## B4P3Sb (I-42m)
GFN1-xTB (tight binding) results
average electron effective mass: 0.59 m_e